First-principles data

| Compound | Symmetry | Case | Method | Remark | Result |
|---|---|---|---|---|---|
| Ni2SeTe3 | P6_3mc | - | r²SCAN+rVV10 | - | formation energy -0.24 eV atom⁻¹ |
| AcAg35 | P-6m2 | - | DFT (r2SCAN) | - | mass density 10.24 g/cm^3; energy above the convex hull of competing phases 55 meV atom⁻¹; crystal binding energy relative to isolated atoms 2.86 eV atom⁻¹; N(EF) 0.30 per eV per atom |
| La5Tl2 | C2/c | - | DFT (r2SCAN) | - | formation energy -0.33 eV atom⁻¹ |
| GdHg24Mg7PTe31 | R3m | - | r²SCAN+rVV10 | the magnetic order is undecided | max. atomic moment 7.01 μ_B; saturation magnetic polarisation Js 0.04 T; energy gain of the FM state over the most stable alternative spin configuration 0.0 meV per magnetic atom |
| GeSi3 | Pmma | - | r²SCAN+rVV10 | - | cell volume per atom 20.6 A^3/atom |
| HfO16Pb4Ti3 | P2/c | - | r²SCAN+rVV10 | - | cell volume per atom 11.9 A^3/atom |
| RbNaNiAs2 | Cmcm | - | hybrid DFT (HSE06) | - | calculated band gap 1.51 eV |
| AlCo4Fe6Mn | P4/nmm | - | DFT (r2SCAN) | - | bulk modulus 186 GPa |
| (11-1)-oriented GaGePd2 surface | P2_1/m | - | DFT (r2SCAN) | - | workfunction 4.48 eV |
| GdO12Sc2Y2Zr | Cm | - | hybrid DFT (HSE06) | - | calculated band gap 5.12 eV |
| Mg2PdTe2 | I-42d | - | r²SCAN+rVV10 | - | formation energy -0.83 eV atom⁻¹ |
| CaSnTe2 | R-3m | neutral V_Sn center, Sn-rich limit | r²SCAN+rVV10 | - | energy of formation 0.65 eV |